With harmonic transition-state theory on rev-vdW-DF2, we obtain for the reaction Mo((CH3)3CN)2(N(CH3)2)2* + H* → Mo((CH3)3CN)2(N(CH3)2)* + HN(CH3)2* on Mo/Si-terminated tetragonal MoSi2(110) (remark: this method missed its lab check on barriers) a log10 of the forward rate constant in s⁻¹ (200 °C, per site at unit coverages) of 2.7, a log10 of the forward rate constant in s⁻¹ (300 °C, per site at unit coverages) of 4.8, a log10 of the forward rate constant in s⁻¹ (400 °C, per site at unit coverages) of 6.2 and a log10 of the backward rate constant in s⁻¹ (300 °C, per site at unit coverages) of -6.2.
Calculations on an O atom (bonded to 1 In, 1 Ga and 2 Zn at 1.97 to 2.14 Å) in amorphous In-Ga-Zn-O (In:Ga:Zn = 3:1:1) (no defects, quench #7) with LAK on r²SCAN geometries (remark: such values missed their lab check; a learned potential made the glass) yield a quadrupole coupling C_Q of ¹⁷O of -1.75 MHz.
With HSE06 ΔSCF on r²SCAN+rVV10 geometries, we obtain for a surface Zn atom (bonded to 3 S, and to Cl and Hf of the adsorbate; 0.5 Å below the adsorbate-free surface's top heavy atom) beside intact adsorbed HfCl4 on bare zinc-blende ZnS(110) (coverage 0.82 per nm²) (remark: its lab check passed, but had no case like this) a core-level Zn 2p3/2 binding-energy shift (relative to the substrate's own line) of 0.23 eV.
Calculations on an ordered monolayer of the carboxylic acid C7HF5O2 (R-COOH → RCOO* + ½ H2, R = pentafluorophenyl) on clean Ir(111) (coverage 2.62 molecules nm⁻², 1 per surface cell) with rev-vdW-DF2 (remark: this kind of calculation missed its lab check; such changes were mostly too negative) yield a change in work function on coating of -0.47 eV.
Calculations on Ge-H bond cleavage in GeH2(SiH3)-H, a SiGe cluster model, by aqueous HF with H3O⁺ (direct mechanism with no adduct intermediate, 3 additional explicit waters, preformed etchant complex at 1 mol/L) with LC-ωPBE-D3(BJ)/SMD//B3LYP-D4 (remark: this method missed its lab check; ωB97M-V's barriers for Ge and SiGe are far above those from measured etch rates) yield a Gibbs energy barrier at 25 °C (largest rise from the reactants or any minimum reached first) of 138.5 kJ/mol and a log10 of the Eyring rate per bond in s⁻¹ (25 °C, 1 mol/L of preassociated etchant) of -11.5.
With r²SCAN with semicore states, we obtain for a Ga atom (bonded to 4 O at 1.85 to 1.89 Å) in indium gallium oxide (amorphous, 1 In per 2 Ga) (no defects, quench #7) (remark: such values missed their lab check; a learned potential made the glass) a quadrupole coupling C_Q of ⁷¹Ga of -17.0 MHz.
With HSE06 on r²SCAN geometries, we obtain for MgZnO2 (Pmc21) with W on 6.25% of the Zn sites (1.3×10²¹ cm⁻³) (ordered alloy, periodic array of neutral dopants, at the undoped r2SCAN lattice, site symmetry 1, no spin-orbit coupling) (remark: not checked against measurements; another form is close in energy, and other methods may prefer it) a computed gap between the doped cell's filled and empty bands (at the sampled k-points) of 1.555 eV.
Calculations on CuSbP2S6 (monolayer, CuInP2S6-type) (undistorted form, cell fixed to the polar phase) with PBEsol (remark: not checked against measurements) yield an energy relative to the polar form of 194.40 meV per 10-atom cell.
With r²SCAN+rVV10, we obtain for isolated Al_ad on Cu(110) (biaxial tension, ε = 1.5%) (remark: not checked against measurements) a hopping diffusion barrier in the easiest direction of 0.197 eV, a hopping diffusion barrier in the second easiest direction of 1.133 eV and a barrier for exchange with a surface atom of 0.222 eV.
With rev-vdW-DF2//r²SCAN+rVV10, we obtain for the reaction HF(g) → F(surface) + 1/2 H2(g) on rearranged form of bare C54-TiSi2(001), after adsorbing 15.3 F per nm² (1.57 nm² cell) (remark: not checked against measurements; a rebuilt layer, which a real surface needn't reach) a mean reaction energy (from zero up to this coverage) of -1.43 eV.
Calculations on an O atom (bonded to 1 In and 2 Ga; 3.51 Å from the defect) at interstitial H (charge +1; as a hydroxyl; nearest metals In at 2.5 Å, Ga at 2.5 Å, Ga at 2.7 Å, Ga at 3.1 Å and Ga at 3.1 Å) in amorphous In-Ga oxide (In:Ga = 1:1) with r2SCAN (remark: such values missed their lab check; a learned potential made the glass; includes a lasting rearrangement of the glass; the sign means little, as η is near 1) yield a quadrupole coupling C_Q of ¹⁷O of 3.76 MHz and a field-gradient asymmetry η of 0.97.
Calculations on a Zn atom (neighbours O at 2.00, 2.00, 2.19 and 2.28 Å; H at 1.59 Å; nearest metal Zn at 2.96 Å; 1.59 Å from the defect) at interstitial H (charge -1; as H on metal; nearest metals Zn at 1.6 Å, Ga at 1.7 Å, Zn at 3.0 Å, Ga at 3.2 Å and In at 3.3 Å) in amorphous InGaZnO4 (cooled at 3 K/ps) with HSE06 on r²SCAN geometries (remark: such values missed their lab check; a learned potential made the glass; usually not the lowest form at this charge) yield a quadrupole coupling C_Q of ⁶⁷Zn of 32.0 MHz and a field-gradient asymmetry η of 0.85.